DFT-HSE06 gives the (100) CuIrBa surface (C2/m, #12) (10.6 Å thick film) a computed band gap of 0.00 eV.

DFT-HSE06 predicts that a slab cut parallel to the (001) plane of MoV (around 12 Å thick, {100} surface in the parent cubic setting, substitutional Re on the outermost Mo sites) has a computed band gap of 0.00 eV.

HSE06+D3(BJ) gives Pt2SnV2Se10 (Cm, #8) a computed band gap of 0.00 eV.

DFT-HSE06 predicts that the (001) Zn4Cu2Y3 surface (C2/m, #12) (7.6 Å thick film) has a computed band gap of 0.00 eV.

r2SCAN+rVV10 gives a freestanding sheet of V2PdTe6 (C2/m, #12) (2L) a computed band gap of 0.00 eV.

DFT-r2SCAN predicts that the (110) CuAu3Hf2 surface (P4mm, #99) (4.9 Å thick film) has a computed band gap of 0.00 eV.

DFT-r2SCAN gives the (110) surface of La2IrPd (Fm-3m) (7.6 Å film) a computed band gap of 0.00 eV.

DFT-r2SCAN predicts that Rh2BaF12 (P-1, #2) has a computed band gap of 0.28 eV.

optB88-vdW predicts that ordered Pb2CdSe2.5Te0.5 (P-3m1, #164) has a computed band gap of 0.37 eV.

DFT-r2SCAN predicts that NiIr2Mo3 (Amm2, #38) has a computed band gap of 0.00 eV.

DFT-PBEsol gives the (311) L12 Ni3Mn surface (Pm-3m, #221) (6.3 Å thick film) a computed band gap of 0.00 eV. Experimentally, bulk Ni3Mn (ordered fcc, Pm-3m) has a band gap of 0 eV (metallic, no gap).

HSE12 predicts that CuAg5 (Amm2, #38) has a computed band gap of 0.00 eV.

DFT-HSE06 gives the (010) ordered PbSnSe0.5Te1.5 surface (C2/m, #12) (8.9 Å thick film) a computed band gap of 1.05 eV.

DFT-HSE06 predicts that CoLa2Sr2Te2O12 (R-3, #148) (remark: doubtful: two programs disagree under PBEsol) has a computed band gap of 4.01 eV.

sX-LDA gives the (111) PdRb2F6 surface (Fm-3m, #225) (4.9 Å thick film) a computed band gap of 5.34 eV.

rev-vdW-DF2 gives the (111) MgBa2H6 surface (Fm-3m, #225) (4.6 Å thick film) a computed band gap of 2.67 eV.